Formula & System & Functional & Remark & Result \\
\hline
a 4-layer stack of MoS2 in AbA CaC BcB CbC stacking & sites lettered from the bottom, anions in capitals & rev-vdW-DF2 & not checked against measurements & unit-cell parameter frozen at the single-layer value 3.163 Å; per-interface interlayer cohesive energy 22.69 meV Å⁻²; change in electrostatic potential from the bottom vacuum to the top vacuum 126.2 mV; vertical 2D polarization (up is positive) 1.117 pC/m \\
reaction SiH2I2* → SiH2I* + I* on Si-terminated PtSi(011) (axes b < a < c) precovered with 6.3 Cl per nm² & 1.58 nm² cell & rev-vdW-DF2 & this method missed its lab check on clean surfaces' barriers; the surface itself rearranges; the barrier may be too high, as the path starts above the reactants' lowest state; the layer rearranges into a higher form than its reference, and a lower one may exist & activation barrier relative to the adsorbed reactant 1.41 eV; reverse barrier height, E$_b$,rev, from products at infinite separation on the surface 1.13 eV \\
clean (110) surface of molybdenum & reaction MoCl5 → MoCl4* + Cl* at a full inhibitor layer of (dimethylamino)trimethylsilane (bound by SiMe3(NMe2) → SiC5H14N* + ½ H2; 2.0 per nm²), 1.54 nm² cell, gas at 10 Pa & transition-state theory on rev-vdW-DF2//r2SCAN+rVV10 & not checked against measurements; from a constrained structure, not a true saddle; the inhibitors move aside, over an unknown barrier; with estimated vibrations & common logarithm of the rate coefficient for the reverse process (per second) at 400 °C 10.3; log10 γ (γ = reaction probability per collision) at 400 °C 0.0 \\
gas-phase dissociative electron attachment e⁻ + NsBu2 → CH3CH2CH(CH3)N + CH3CHCH2CH3⁻ & parent molecule: di-sec-butylaminyl radical & B2GP-PLYP-D3(BJ)//ωB97X-D3(BJ) & not checked against measurements & 0 K thermochemical limit for the reaction 3.33 eV \\
an extra O atom in amorphous Ta36Si14N50 & mean over cells, most stable site half filled in equilibrium with ideal triplet O2 gas & PBEsol on rescaled r2SCAN geometries & not checked against measurements; the glass itself settled at a site, which makes this unsure; a cell of the glass isn't fully settled; a learned potential made the glass & log10 gas pressure (bar, 25 °C) -128.4; log10 gas pressure (bar, 100 °C) -100.7; log10 gas pressure (bar, 400 °C) -51.6 \\
clean RuAl(110) & B atom (bonded to 3 F, and to 2 Ru of the surface) of intact adsorbed BF3, coverage 1.00 per nm² & PBEsol ΔSCF on r2SCAN+rVV10 geometries & its lab check passed, but had no case like this & boron 1s electron binding energy below the Fermi level after calibration against a single experimental peak 192.88 eV \\
TiN(111), with a full layer of O in the places of the next N, and H on one O in three & surface Ti atom (bonded to 2 O and 3 N, and to N of the adsorbate; 1.1 Å below the adsorbate-free surface's top heavy atom; one of 2 alike) beside intact adsorbed NO, coverage 1.08 per nm² & r2SCAN ΔSCF on r2SCAN+rVV10 geometries & its lab check passed, but had no case like this; an idealized termination; its calibration, in a metal, may not carry over; a bond of the surface opens & titanium 2p3/2 electron binding energy below the Fermi level after calibration against a single experimental peak 455.12 eV \\
InMe3 adsorbed on amorphous Si3N4 with 4.3 NH2 and 4.3 NH per nm² & coverage 0.86 per nm², reacted: split into InC2H6 (on N) and CH3 (on Si), 1 In-C bond opened & r2SCAN+rVV10 & not checked against measurements; one small patch, and a learned potential made the glass; the surface is metastable, as it has a lower form; other products may be lower & energy of reactive adsorption from the gas phase, negative for exothermic adsorption -2.53 eV \\
a-In-Zn-O (cation ratio In:Zn = 1:2) & Zn atom (bonded to 4 O; 2.47 Å from the defect) at interstitial H (charge -1; as a hydroxyl; nearest metals Zn at 2.3 Å, Zn at 2.4 Å, Zn at 2.5 Å, In at 2.8 Å and Zn at 3.0 Å) & DFT (r2SCAN) & not checked against measurements; a learned potential made the glass; metals trap two of the electrons, and in HSE06 such forms are almost never as stable as charge +1; without the cell's charged background, about 0.2 eV higher per unit of positive charge; with the core hole its sign may differ & Zn 1s binding energy shift in the initial-state approximation, relative to the Zn mean in the pristine film 0.45 eV; initial-state Zn 1s core-level binding energy shift relative to the same atom in the defect-free structure -0.18 eV \\
Si(111) with every top Si atom bearing a single Cl & etch step (*Si)2SiCl2 + H(g) → (*Si)SiHCl2 + *Si• (H• breaking the Si-Si back bond; once the site has reacted with 1 Cl2), 1.15 nm² cell & RPBE//r2SCAN+rVV10 & not checked against measurements; an adsorbed atom starts beneath the surface; includes the strain of a crowded layer; other bonds change too & E(product) − E(separated reactants) -2.33 eV \\
a-InGaZnO$_4$ cooled at a rate of 270 × 10¹² K/s & O atom (bonded to 3 In and 1 Zn; 3.21 Å from the defect) at interstitial H (charge +1; as a hydroxyl; nearest metals In at 2.6 Å, In at 2.7 Å, In at 2.8 Å, Ga at 2.8 Å and Zn at 2.9 Å) & DFT (r2SCAN) & such values missed their lab check; a learned potential made the glass; includes a lasting rearrangement of the glass & ¹⁷O NMR quadrupolar coupling parameter C_Q 2.54 MHz; EFG asymmetry parameter η 0.66 \\
near-interfacial V_O defect with one S atom added, a-Al$_2$O$_3$ on a-InGa$_3$Zn$_2$O$_8$ & 0.7 Å into the amorphous Al2O3 from interface 1 & hybrid DFT (HSE06) & one site in one model; a lower structure may be missing; includes a wider rearrangement of the stack; an unsure charge correction; not checked against measurements & energy released on binding a free S atom, with the Fermi level at the valence-band maximum of amorphous InGa$_3$Zn$_2$O$_8$ 5.19 eV \\